Calculated properties

Compound	Case	Method	Remark	Result
glassy InGaZnO4	In atom (bonded to 5 O and 1 H; to 6 O without the defect; 2.22 Å from the defect) at an O vacancy holding two H (charge +2; as one H on metal and a hydroxyl; the missing O was bonded to 3 In and 1 Ga; nearest metals In at 2.1 Å, In at 2.2 Å, Ga at 2.3 Å, In at 2.4 Å and Ga at 3.4 Å)	HSE06 on r²SCAN geometries	such values missed their lab check, which had only other elements; a learned potential made the glass	¹¹⁵In C_Q 179 MHz
In-Ga-Zn oxide (amorphous, 4:1:1 metal atomic ratio)	In atom (bonded to 6 O; 3.15 Å from the defect) at interstitial H (charge +1; as a hydroxyl; nearest metals In at 2.5 Å, In at 2.6 Å, In at 2.8 Å, Ga at 3.1 Å and In at 3.1 Å)	DFT (r2SCAN)	such values missed their lab check, which had only other elements; a learned potential made the glass	¹¹⁵In C_Q -257 MHz; quadrupolar asymmetry parameter ηQ 0.39